Simulation summary

## h-boron nitride in P63/mmc, interstitial H atom complexed with a N-site vacancy, at the measured lattice, charge +1, spin 1/2, about Cs symmetry, nucleus: B with 3 N at 1.43 to 1.47 Å, 2.43 Å from the atom with the most spin, mean of 2 alike
DD-PBE0 on HSE06 geometries results
remark: this charge is never the stable one
isotropic component of the boron-11 hyperfine interaction: 12.0 MHz
¹¹B anisotropic hyperfine constant b (A∥ = a + 2b): 1.57 MHz
C_Q(¹¹B): 3.65 MHz
Voronoi spin population of the atom: 0.011 electrons